Computed values

BaNi₂F₆ in P3̄1m, #162 was studied in r²SCAN+U, where its electrons per atom (filled shells, Ba 5p) equals 6.0, its band centre from the valence band top (filled shells, Ba 5p) equals -9.81 eV, its electrons per atom (filled shells, Ni 3d) equals 8.1, its band centre from the valence band top (filled shells, Ni 3d) equals -1.62 eV, its electrons per atom (filled shells, F 2p) equals 5.8 and its band centre from the valence band top (filled shells, F 2p) equals -2.96 eV.